Q: What does r2SCAN meta-GGA give for the point defect Cu_Ag (5-fold site) in Ba2Ag3GaAl4 (P-4m2, tetragonal) (x_Cu = 16.7%)?
A: The length of lattice vector a is 4.575 Å and the average bond length at the dopant site (5 nearest neighbors) is 2.483 Å.

Q: What does r2SCAN meta-GGA give for the point defect As_P in SrIn2P2 (R-3m, rhombohedral) (substituted fraction x = 1/14)?
A: The length of lattice vector a is 4.136 Å, the c-axis length is 26.91 Å, the average bond length at the dopant site (3 nearest neighbors) is 2.703 Å and the volumetric strain based on volume per atom is 0.554 %.

Q: What does DFT (PBEsol) give for Sn6CGe5 (P1, triclinic)?
A: The length of lattice vector a is 4.173 Å, the b-axis length is 7.314 Å and the c-axis length is 11.15 Å.

Q: What does r2SCAN meta-GGA give for the point defect Sn_Al (14-fold site) in CaCu4Al8 (C2/m, monoclinic) (substituted fraction x = 1/16)?
A: The length of lattice vector a is 10.28 Å, the b-axis length is 8.784 Å, the c-axis length is 5.136 Å, the average bond length at the dopant site (14 nearest neighbors) is 2.962 Å and the volumetric strain based on volume per atom is 2.304 %.

Experiment gives CdSe (F-43m) a = 6.05 Å (cubic, 300 K).
Task: estimate the DFT (PBEsol) result for zinc-blende cadmium(II) selenide (F-43m, cubic).
Answer: length of lattice vector a 6.089 Å

Q: What does HSE06 hybrid DFT give for KTlCdSiS4 (I222, orthorhombic)?
A: The length of lattice vector a is 6.561 Å, the b-axis length is 7.796 Å, the c-axis length is 7.804 Å, the mass per unit volume is 4.262 g/cc, the mean NN distance is 2.474 Å and the average distance from Tl to its 14 nearest neighbors is 3.522 Å.

Task: estimate the r2SCAN meta-GGA result for BaSrHgSn (F-43m).
Answer: length of lattice vector a 8.257 Å

Task: estimate the r2SCAN meta-GGA result for the point defect Zn_Ag in LiAgAl2Se4 (I-4, tetragonal) (substituted fraction x = 1/4).
Answer: length of lattice vector a 5.958 Å, c-axis length 10.80 Å, average bond length at the dopant site (4 nearest neighbors) 2.565 Å and volumetric strain based on volume per atom 0.257 %

Q: What does r2SCAN meta-GGA give for Sc substituting for Zr in Zr2AuGe2 (P4/mbm) (1 in 12)?
A: The length of lattice vector a is 6.857 Å, the c-axis length is 3.915 Å, the average bond length at the dopant site (6 nearest neighbors) is 2.833 Å and the volumetric strain based on volume per atom is -0.022 %.

Q: What does r2SCAN meta-GGA give for Ba substituting for Sr (8-fold site) in Sr3Sc2O6 (I4/mmm) (1 in 9)?
A: The length of lattice vector a is 4.083 Å, the c-axis length is 20.31 Å, the average bond length at the dopant site (8 nearest neighbors) is 2.716 Å and the volumetric strain based on volume per atom is 1.745 %.

Task: estimate the HSE06 hybrid DFT result for Sc2InN3 (P4/nmm).
Answer: length of lattice vector a 3.214 Å, c-axis length 13.67 Å, mass per unit volume 5.805 g/cc, mean NN distance 2.239 Å and shortest interatomic contact 2.206 Å

Task: estimate the r2SCAN meta-GGA result for the point defect Ga_Hg in MgHgZn2Se4 (Cm, monoclinic) (substituted fraction x = 1/4).
Answer: length of lattice vector a 15.40 Å, b-axis length 4.134 Å, c-axis length 7.116 Å, average bond length at the dopant site (4 nearest neighbors) 2.512 Å and volumetric strain based on volume per atom -0.338 %